Simulation summary

Compound; Case; Theory; Remark; Result
bare W(110); "reaction MoCl5 → MoCl4* + Cl* at a full inhibitor layer of 1,3-dimethylimidazol-2-ylidene (bound by IMe → C5H7N2* + ½ H2; 3.4 per nm²), less one molecule per cell,, 1.48 nm² cell"; optB88-vdW//r2SCAN+rVV10; "not checked against measurements; an unconfirmed saddle"; "transition-state energy (relative to the separated reactants) -4.96 eV; shift of the transition-state energy by the inhibitor (inhibited less uninhibited surface, each at its best site) 1.04 eV"
a-Al2O3 with a surface OH coverage of 7.2 per nm²; "reaction [C8H17S]* + MoO2Cl2 → Cl* + [C8H17S]MoO2Cl at a full inhibitor layer of 1-octanethiol (bound by OctSH + OH* → C8H17S* + H2O; 4.5 per nm²), simulation cell cross-section 1.11 nm²"; optB88-vdW//r2SCAN+rVV10; "not checked against measurements; one patch of a glass that a learned potential made; the slab has a lower form; the top may be a constrained point on the way into the layer"; transition-state energy (relative to the separated reactants) -0.17 eV
clean (100) surface of TiN; "reaction Mo(PhEt)2 → C16H19Mo* + H* (by C-H scission, on the surface's metal atoms; Mo(PhEt)2 = bis(ethylbenzene)molybdenum) at a full inhibitor layer of butylphosphonic acid (bound by BuPO3H2 → PC4H10O3* + ½ H2; 5.6 per nm²), less one molecule per cell,, simulation cell cross-section 1.78 nm²"; r2SCAN+rVV10; "not checked against measurements; from a constrained structure, not a true saddle"; "transition-state energy (relative to the separated reactants) 2.71 eV; shift of the transition-state energy by the inhibitor (inhibited less uninhibited surface, each at its best site) 2.78 eV"
non-crystalline Si3N4 with 4.3 surface NH2 and 4.3 surface NH per square nanometer; "reaction N-H* + HfCp(NMe2)3 → N-Hf(C5H5)(NMe2)2* + HNMe2 (HfCp(NMe2)3 = (cyclopentadienyl)tris(dimethylamido)hafnium) at a full inhibitor layer of butyltrihydroxysilane (bound by Si(nBu)(OH)3 + NH2* → SiC4H11O3* + NH3; 3.4 per nm²), less one molecule per cell,, simulation cell cross-section 1.16 nm²"; HSE06-D3(BJ)//r2SCAN+rVV10; "not checked against measurements; an unconfirmed saddle; its edge-sharing tetrahedra may be unusually reactive; one patch of a glass that a learned potential made; the reference layer relaxed to a lower form; the slab has a lower form"; "transition-state energy (relative to the separated reactants) 1.14 eV; activation barrier (from the adsorbed state) 2.30 eV; shift of the transition-state energy by the inhibitor (inhibited less uninhibited surface, each at its best site) 1.73 eV"